Calculated properties

Crystal & Space group & System & Theory & Remark & Result & experimental value \\
\hline
NbSi$_5$C$_6$ & P3m1 & (0001) plane strained biaxially by -0.8% & GFN1-xTB (tight binding) & - & V/N 11.6 A^3/atom & - \\
CdMn$_2$Te$_3$ & P3m1 & - & PBE & - & unit-cell parameter a 4.188 Å; unit-cell edge length c 20.15 Å; D$_{calc}$ 6.564 g/cm^3; mean nearest-neighbor separation 2.924 Å; minimum distance from Cd to its nearest neighbors 3.029 Å; longest Cd–neighbour distance in the first coordination sphere 3.085 Å & - \\
Li2RhScO4 & P-3m1 & - & optB86b-vdW & - & theoretical lowest direct bandgap 1.352 eV & - \\
T1-phase sodium niobium oxide & Cmcm & under biaxial strain of -4.5% in the (001) plane, other dimensions fixed & MS2 & - & orientationally averaged effective hole mass (harmonic average) 1.838 m₀ & - \\
Mn$_3$FePd$_3$Ni & Imm2 & -3% strain applied along the [100] axis & r2SCAN & not the ground state & density of states within about 0.2 eV of the Fermi energy 0.490 states/eV per atom; degree of spin polarisation around E$_F$ -41.52 %; largest on-site spin moment 3.894 μ_B & - \\
rubidium chloride & Fm$\bar{3}$m & lattice fixed to that of KCl & PET-OMat-S (machine-learned potential) & - & bulk modulus B 29 GPa & unstrained RbCl (rocksalt, Fm-3m): bulk modulus = 15.6 GPa (293 K) \\
lithium osmate & R$\bar{3}$c & - & LDA & - & density of states within about 0.2 eV of the Fermi energy 0.530 states/eV per atom & - \\
HfTi$_6$N$_7$ & C2/m & -1.6% strain applied along the [001] axis & GFN1-xTB (tight binding) & - & V/N 9.2 A^3/atom & - \\
Ru$_9$Pt & P$\bar{6}$m2 & (10$\bar{1}$0) plane strained biaxially by -0.5% & r2SCAN & - & unit-cell edge length c 21.39 Å; D$_{calc}$ 13.49 g/cm^3; mean nearest-neighbor separation 2.618 Å; minimum distance from Ru to its nearest neighbors 2.584 Å; longest Ru–neighbour distance in the first coordination sphere 2.763 Å; ε$_⊥$ (normal to the (10$\bar{1}$0) plane) 0.347 % & - \\
orthorhombic perovskite potassium niobium oxide & - & - & PBE0@PBE & - & theoretical E$_{gap}$ 4.71 eV & - \\
TiPtAl$_2$ & Pmn2$_1$ & lattice fixed to that of TiNiAl$_2$ & PBEsol & - & theoretical E$_{gap}$ 0.00 eV & - \\
Rb$_3$CuO$_2$ & P2$_1$/c & [100]–[010] shear strain: +2.25% & PBEsol & doubtful & orientationally averaged effective hole mass (harmonic average) 9.335 m₀ & - \\